Formula; Space group; System; Theory; Hole conductivity effective mass (directional harmonic mean) [m₀]
Mg3Zn2O5; R-3m; at 4 GPa; DFT-PBE; 1.174
HfZrSn2S8; P3m1; +1.6% biaxial strain in the (0001) plane, other dimensions held; PBE+D3(BJ); 0.870